Calculated properties

CoPtSi4 in R-3m, Al_Co center, 1 out of 4 by PBE => substitution energy 3.19 eV
LiSb in P4/mmm, Au_Li center, 1 out of 16 by LDA (remark: doubtful: it includes the strain energy of another functional's geometry) => substitution energy 1.44 eV
Ge2Si in Imma, Al_Ge center (next to 4 Ge), 1 out of 20 by PW91 (remark: doubtful: it includes the strain energy of another functional's geometry) => substitution energy 0.33 eV
NbMoSe2Te2 in P-6m2, Bi_Te center, 1 out of 8 by SevenNet-l3i5 (machine-learned potential) (remark: doubtful: it includes the strain energy of another functional's geometry) => substitution energy 0.79 eV
ordered In0.4Al0.6P0.8As0.2 in R3m, Mg_In center (next to 4 P), 1 out of 8 by PBEsol => substitution energy 0.22 eV
GeSb2S2Te2 in R3m, Pb substituting for Sb (next to 3 S and 3 Te), 1 in 8 by PET-OMat-S (machine-learned potential) (remark: doubtful: it includes the strain energy of another functional's geometry) => substitution energy -0.68 eV
Al2SbAs in P-4m2, Sn substituting for Al, 1 in 16 by PBE+D3 (remark: doubtful: it includes the strain energy of another functional's geometry) => substitution energy 1.26 eV
BaSrNb2O6 in Fm-3m, La substituting for Sr, 1 in 4 by PET-OMat-S (machine-learned potential) => substitution energy 0.29 eV
TiTaAl2 in Cmmm, Hf_Ta center, 1 out of 9 by PET-MAD-S 1.6 (machine-learned potential) => substitution energy -0.21 eV
LiB2C4 in Cmmm, N_B center, 1 out of 8 by PBE => substitution energy -2.44 eV
Si5C in I-4m2, B_C center, 1 out of 5 by PBEsol => substitution energy -0.74 eV
GaAl5N6 in R3, Si_Al center (site 3 of 3), 1 out of 20 by LDA (remark: doubtful: it includes the strain energy of another functional's geometry) => substitution energy 2.98 eV
InGaAlSb3 in P3m1, Zn_In center, at a (0001) biaxial strain of +1% (ordered structure's axes), site fraction 1/4 by PBE => substitution energy 0.33 eV
ZrNbO4 in P-4m2, Y_Zr center, 1 out of 4 by PBE => substitution energy -1.49 eV
ordered ZnSi0.5Ge0.5As2 in I-4, Al_Si center, 1 out of 4 by r2SCAN => substitution energy -0.20 eV
Ge2InSbTe5 in P3m1, As_Te center (site 3 of 5), 1 out of 20 by PET-MAD-S 1.6 (machine-learned potential) (remark: doubtful: it includes the strain energy of another functional's geometry) => substitution energy 0.68 eV
Li16Nb2N8O in R-3, S substituting for N (site 1 of 2), 1 in 8 by PBE => substitution energy 0.98 eV
beta-nickel monoaluminide, Pb_Al center, 1 out of 16 by PBE => substitution energy 3.06 eV
ordered WS0.5Se1.5 in P3m1, N_Se center (site 2 of 3), 1 out of 12 by rev-vdW-DF2 => substitution energy 0.87 eV
WC-type NbN in P-6m2, C substituting for N, 1 in 18 by PBEsol => substitution energy 1.87 eV
SrCaTi2O6 in I-42m, Na substituting for Ca, 1 in 4 by PET-OMat-S (machine-learned potential) => substitution energy 3.78 eV
hexagonal La2O3 in P-3m1, Y substituting for La, 1 in 12 by PBE => substitution energy -0.05 eV
zinc-blende beryllium selenide in F-43m, P_Se center, 1 out of 27 by MACE-MPA-0 (machine-learned potential) => substitution energy 1.33 eV
RuAl2 in P4/mmm, Ga_Al center, 1 out of 16 by PBEsol => substitution energy 0.21 eV
RhB (rhodium monoboride) in P63/mmc, S_B center, 1 out of 16 by PBEsol (remark: doubtful) => substitution energy 2.80 eV
Ti2PbC in P63/mmc, Hf substituting for Ti, 1 in 16 by PBE (remark: doubtful: it includes the strain energy of another functional's geometry) => substitution energy 0.05 eV
AlPS4 (aluminum thiophosphate) in P222, F_S center (site 2 of 2), 1 out of 16 by PBE+D3(BJ) => substitution energy -2.02 eV
ordered Mg0.5Zn0.5Se in P-4m2, Fe_Mg center, 1 out of 8 by PBE => substitution energy 2.57 eV
Sr2TiFeO6 in P4/mmm, Pt substituting for Ti, 1 in 4 by LDA (remark: doubtful: it includes the strain energy of another functional's geometry) => substitution energy 8.71 eV
Al6AsP2Sb3 in Cm, Sn_As center, 1 out of 4 by r2SCAN (remark: doubtful: it includes the strain energy of another functional's geometry) => substitution energy 1.90 eV
AlIn3NSb3 in R3m, C_N center, at a (0001) biaxial strain of +1.2% (ordered structure's axes), site fraction 1/4 by PBE+D3(BJ) (remark: doubtful: it includes the strain energy of another functional's geometry) => substitution energy 1.69 eV
Na3BP2 in P21/c, Ge_P center (site 2 of 2), 1 out of 8 by optB88-vdW (remark: doubtful: it includes the strain energy of another functional's geometry) => substitution energy 2.07 eV